Simulation summary

At the r2SCAN meta-GGA level, monoclinic YSc2Hf (C2/m) shows an average volume per atom of 26.4 Å³/atom.

At the r2SCAN meta-GGA level, V8CrAl2 (C2/m) shows a ΔEf of -0.05 eV atom⁻¹.

According to r2SCAN meta-GGA, hexagonal YAg3Zn2 (P6_3/mmc) has a shear elastic modulus of 25.4 GPa, an elastic modulus (E) of 69.2 GPa, a Poisson ratio (ν) of 0.36, a crystal density of 8.07 g/cm³, a bulk modulus under hydrostatic loading of 79.9 GPa and a universal anisotropy index (5G_V/GR + KV/KR − 6) of 0.18.

According to r2SCAN meta-GGA, Ti5Fe7 (P-3m1) has an intraband plasma frequency of 2.93 eV, an RMS Fermi velocity of 2.74 ×10⁵ m/s, a ρλ of 17.0 ×10⁻¹⁶ Ω m², a lowest Drude plasma frequency of 2.68 eV, a maximum plasma frequency of 3.04 eV and an electrical resistivity times electron mean free path (ρ·λ) for transport along the best axis of 16.8 ×10⁻¹⁶ Ω m².

According to r2SCAN meta-GGA, orthorhombic MgRu6Ga5 (Immm) has a magnetisation μ0M of 0.17 T and a spin polarisation P(EF) of -35 %.

At the r2SCAN+rVV10 level, monoclinic Tl2Sc2NpS6 (C2/m) shows an electron effective mass along the a axis of 2.5 m_0, an electron effective mass along the b axis of 3.1 m_0 and a conduction-band effective mass normal to the (001) plane of 30 m_0.

According to r2SCAN+rVV10, orthorhombic La3P2S (Immm) has an elastic tensor component C11 of 143 GPa, an elastic tensor component C12 of 27.4 GPa, an elastic tensor component C13 of 74.5 GPa, an elastic tensor component C22 of 192 GPa, an elastic tensor component C23 of 27.2 GPa and an elastic tensor component C33 of 140 GPa.

At the r2SCAN meta-GGA level, orthorhombic Sc6MgPt5 (Immm) shows a mean Bader atomic volume of scandium of 10.7 Å^3, a mean Bader atomic volume of magnesium of 6.9 Å^3 and a mean Bader atomic volume of platinum of 29.5 Å^3.